Computed values

bixbyite indium oxide (Ia-3), point defect Rh_In, charge +2, spin 1, on the In site with 6 O at a mean 2.18 Å, about Ci symmetry, nucleus: Rh with 6 O at 1.87 to 2.03 Å, part of the defect and with the most spin / HSE06 hybrid DFT / net spin on the atom (in its Voronoi cell): 1.193 electrons / net s spin on the atom (in its PAW sphere): 0.005 electrons / net p spin on the atom (in its PAW sphere): 0.002 electrons / net d spin on the atom (in its PAW sphere): 1.183 electrons / net f spin on the atom (in its PAW sphere): -0.001 electrons
Ge (germanium), nearest-neighbor N_Ge–Si_Ge pair, at the measured lattice, charge 0, spin 1/2, about Cs symmetry, nucleus: Ge with 4 Ge at 2.45 Å, 6.16 Å from the atom with the most spin / DD-PBE0 on HSE06 geometries / net spin on the atom (in its Voronoi cell): 0.021 electrons
monoclinic InGaZnO4 (IGZO) (P2/m), point defect Co_Ga, Ga and Zn ordered in rows, charge -1, spin 3/2, about Cs symmetry, nucleus: Co with 5 O at 2.00 to 2.26 Å, part of the defect and with the most spin / DD-PBE0 on HSE06 geometries / net spin on the atom (in its Voronoi cell): 2.741 electrons
cassiterite (tin dioxide), nearest-neighbor In_Sn–In_Sn pair, charge 0, spin 1, about Cs symmetry, nucleus: Sn with 6 O at 2.05 to 2.08 Å, 7.4 Å from the atom with the most spin, mean of 2 alike / DD-PBE0 on HSE06 geometries / net spin on the atom (in its Voronoi cell): 0.000 electrons
monoclinic zirconia, point defect Co_Zr, charge +2, spin 5/2, about C1 symmetry, nucleus: Co with 6 O at 1.73 to 2.18 Å, part of the defect and with the most spin / HSE06 hybrid DFT (remark: a lower, rearranged state exists; the ground state is unsure) / net spin on the atom (in its Voronoi cell): 2.567 electrons / net s spin on the atom (in its PAW sphere): 0.016 electrons / net p spin on the atom (in its PAW sphere): 0.015 electrons / net d spin on the atom (in its PAW sphere): 2.503 electrons
Si (silicon), nearest-neighbor S_Si–Zn_Si pair, charge +1, spin 1/2, about Cs symmetry, nucleus: Si with 4 Si at 2.36 to 2.37 Å, 3.83 Å from the atom with the most spin, mean of 2 alike / HSE06 hybrid DFT (remark: probably depends on the cell's size) / net spin on the atom (in its Voronoi cell): 0.030 electrons / net s spin on the atom (in its PAW sphere): 0.001 electrons / net p spin on the atom (in its PAW sphere): 0.013 electrons / net d spin on the atom (in its PAW sphere): 0.001 electrons
A-lanthanum oxide, nearest-neighbor Y_La–Vac_O pair, charge +1, spin 1/2, on the O site with 6 La at a mean 2.73 Å, about Cs symmetry, nucleus: La with 6 O at 2.31 to 2.76 Å, 3.89 Å from the atom with the most spin, mean of 2 alike / r²SCAN on HSE06 geometries / net spin on the atom (in its Voronoi cell): 0.118 electrons
sinoite (disilicon dinitride oxide), point defect Mn_Si, charge +1, spin 1, about C1 symmetry, nucleus: Mn with 1 O at 1.68 Å and 3 N at 1.75 to 1.76 Å, part of the defect and with the most spin / HSE06 hybrid DFT / net spin on the atom (in its Voronoi cell): 1.930 electrons / net s spin on the atom (in its PAW sphere): 0.011 electrons / net p spin on the atom (in its PAW sphere): 0.002 electrons / net d spin on the atom (in its PAW sphere): 1.900 electrons
HfZrO4 (HZO) (Pc), point defect La_Zr, polar orthorhombic phase, Hf and Zr in alternate (001) planes, charge +1, spin 1, about C1 symmetry, nucleus: Hf with 7 O at 2.02 to 2.27 Å, 8.31 Å from the atom with the most spin / r²SCAN on HSE06 geometries (remark: a lower, rearranged state exists; the defect's images may have set the spin's place) / net spin on the atom (in its Voronoi cell): 0.007 electrons
GaP (gallium phosphide), point defect Ti_Ga, charge -1, spin 1, about Td symmetry, nucleus: Ga with 4 P at 2.33 to 2.37 Å, 3.87 Å from the atom with the most spin, mean of 12 alike / r²SCAN on HSE06 geometries / net spin on the atom (in its Voronoi cell): 0.015 electrons
monoclinic hafnium oxide (P21/c), nearest-neighbor Mg_Hf–Cu_i pair, charge +2, spin 1/2, about C1 symmetry, nucleus: Cu with 4 O at 1.81 to 1.84 Å, 1 Mg at 2.49 Å and 1 Hf at 2.65 Å, part of the defect, 3.57 Å from the atom with the most spin / r²SCAN on HSE06 geometries / net spin on the atom (in its Voronoi cell): 0.004 electrons
4H-SiC (P63mc), Hg on Si's site, 4H polytype, charge -1, spin 1/2, on the hexagonal site of Si, about C1 symmetry, nucleus: Si with 4 C at 1.85 to 1.90 Å, 5.01 Å from the atom with the most spin / HSE06 hybrid DFT / net spin on the atom (in its Voronoi cell): 0.013 electrons / net s spin on the atom (in its PAW sphere): -0.002 electrons / net d spin on the atom (in its PAW sphere): 0.009 electrons
tetragonal HfSiO4 (hafnium silicate) (I41/amd), nearest-neighbor Si_Hf–Si_Hf pair, charge -1, spin 1/2, about C1 symmetry, nucleus: Si with 4 O at 1.60 to 1.68 Å, part of the defect, 2.89 Å from the atom with the most spin / PBEsol on HSE06 geometries (remark: this charge is never the stable one) / net spin on the atom (in its Voronoi cell): 0.035 electrons
α-quartz SiO2 (P3221), Sn on Si's site next to Sn on Si's site, charge -1, spin 1/2, about C1 symmetry, nucleus: Sn with 4 O at 1.94 to 2.03 Å, part of the defect, 2.03 Å from the atom with the most spin / r²SCAN on HSE06 geometries (remark: a lower, rearranged state exists) / net spin on the atom (in its Voronoi cell): 0.232 electrons
rutile TiO2 (P42/mnm), Pt on Ti's site, charge +1, spin 1/2, about C1 symmetry, nucleus: Pt with 6 O at 1.90 to 1.99 Å, part of the defect, 1.9 Å from the atom with the most spin / PBEsol on HSE06 geometries / net spin on the atom (in its Voronoi cell): 0.290 electrons
cubic yttrium oxide (Ia-3), point defect Bi_Y, charge -1, spin 1/2, on the Y site with 6 O at a mean 2.28 Å, about C3 symmetry, nucleus: Y with 6 O at 2.19 to 2.38 Å, 3.56 Å from the atom with the most spin, mean of 3 alike / DD-PBE0 on HSE06 geometries (remark: this charge is never the stable one) / net spin on the atom (in its Voronoi cell): 0.001 electrons